With PBE, we obtain for tetragonal cupric oxide (CuO) (space group P42/mmc) (at 8 GPa) a volumetric strain of -5.115 %.